* gas-phase reaction cyclo[CH(SiI3)CHCHCHCH] → cyclo[CHCHCHCHCHI] + SiI2: optB88-vdW//PBE0-D3(BJ) (remark: not checked against measurements) reaction enthalpy at 298 K 243.8 kJ/mol
* the gas-phase reaction Al(C2H5)2(CH3) → AlH(C2H5)(CH3) + C2H4: CCSD(T)//PBE0-D3(BJ) (remark: the same calculation in ωB97M-V missed its lab check) reaction enthalpy at 298 K 115.0 kJ/mol
* vapor-phase conversion of Pt(PF₃)₃ into PtH(SiH₃)(PF₃)₃ via SiH₄ oxidative addition: PW6B95-D3(BJ)//ωB97X-D3(BJ) (remark: the same calculation in ωB97M-V missed its lab check on transition metals' reaction enthalpies) reaction enthalpy at 298 K -30.2 kJ/mol
* the gas-phase abstraction Ru(PhEt)(chd) + H → Ru(cyclo[C(CHCH3)CHCHCHCHCH])(chd) + H2, PhEt: ethylbenzene, chd: 1,3-cyclohexadiene: r2SCAN-D4//ωB97X-D3(BJ) (remark: the same calculation in ωB97M-V missed its lab check on transition metals' reaction enthalpies) reaction enthalpy at 298 K -78.6 kJ/mol
* the gas-phase insertion MoCl5 + SiCl2 → Mo(SiCl3)Cl4: ωB97M-V//ωB97X-D3(BJ) (remark: this method missed its lab check on transition metals' reaction enthalpies) reaction enthalpy at 298 K -187.5 kJ/mol, Gibbs energy of reaction at 100 °C and 1 bar -119.0 kJ/mol, Gibbs energy of reaction at 200 °C and 1 bar -100.1 kJ/mol, Gibbs energy of reaction at 300 °C and 1 bar -81.4 kJ/mol, Gibbs energy of reaction at 400 °C and 1 bar -62.7 kJ/mol
* gas-phase reaction BH2(iBu) → BH + isobutane: ωB97M(2)//PBE0-D3(BJ) (remark: not checked against measurements) reaction enthalpy at 298 K 357.5 kJ/mol
* gas-phase reaction Mo(OEt)4 → Mo(OH)(OEt)3 + C2H4: r2SCAN-D4//PBE0-D3(BJ) (remark: not checked against measurements; a ground state's spin is unsure) reaction enthalpy at 298 K 69.8 kJ/mol
* the gas-phase silylation SiH(CH3)3 + SiH4 → CH3SiH(CH3)SiH3 + CH4: CCSD(T)//ωB97X-D3(BJ) (remark: not checked against measurements) reaction enthalpy at 298 K 4.2 kJ/mol
* gas-phase reaction Ru(C6H6)(chd) → Ru(C6H6) + chd, chd: 1,3-cyclohexadiene: ωB97M(2)//PBE0-D3(BJ) (remark: not checked against measurements; far from the other functionals) reaction enthalpy at 298 K 397.0 kJ/mol
* SiH₃N(CH₃)₂ + Al(CH₃)₃ → SiH₂(CH₃)(N(CH₃)₂) + AlH(CH₃)₂ ligand-transfer reaction in the gas phase: PW6B95-D3(BJ)//ωB97X-D3(BJ) (remark: not checked against measurements) reaction enthalpy at 298 K -2.3 kJ/mol
* gas-phase reaction AlH(CH3)F → AlH(CH3) + F: r2SCAN-D4//PBE0-D3(BJ) (remark: not checked against measurements) reaction enthalpy at 298 K 652.8 kJ/mol
* the gas-phase reaction Se(NMe2)2 → SeH(NMe2) + MeN=CH2: CCSD(T)//PBE0-D3(BJ) (remark: not checked against measurements) reaction enthalpy at 298 K 48.9 kJ/mol
* gas-phase reaction Se(OtBu)2 → Se(OH)(OtBu) + Me2C=CH2: CCSD(T)//PBE0-D3(BJ) (remark: not checked against measurements) reaction enthalpy at 298 K 74.3 kJ/mol
* exchange reaction TiF₄(g) + Al(CH₃)₃(g) → Ti(CH₃)F₃(g) + Al(CH₃)₂F(g): r2SCAN-D4//ωB97X-D3(BJ) (remark: not checked against measurements) reaction enthalpy at 298 K -6.5 kJ/mol
* addition reaction MoO₂I₂ + BH₃ → MoH(O)(BH₂O)I₂ in the gas phase: PW6B95-D3(BJ)//ωB97X-D3(BJ) (remark: not checked against measurements) reaction enthalpy at 298 K -112.0 kJ/mol
* gas-phase reaction SnCl3(NiPr2) → SnCl3(NHiPr) + propene: ωB97M-V//PBE0-D3(BJ) (remark: not checked against measurements) reaction enthalpy at 298 K 66.9 kJ/mol, Gibbs energy of reaction at 298 K and 1 bar 11 kJ/mol, Gibbs energy of reaction at 500 K and 1 bar -28 kJ/mol, Gibbs energy of reaction at 700 K and 1 bar -67 kJ/mol